Calculated properties

Task: estimate the MACE-MPA-0 (machine-learned potential) result for Sn3SiGe2O12 (P2).
Answer: transverse sound velocity vt of the polycrystalline aggregate 1.873 km s⁻¹ and elastic-constant Debye temperature TD 243.4 K